Simulation summary

Measurements on Sc2O3 (bixbyite, Ia-3) find a band gap of 6.3 eV.
Q: What does HSE06 give for tetragonal Sc2O3 (space group P-421c, No. 114)?
A: The calculated band gap is 5.78 eV.

Task: estimate the rev-vdW-DF2 result for monoclinic In2Se2S (space group Cm, No. 8).
Answer: mean electron effective mass 0.09 m_e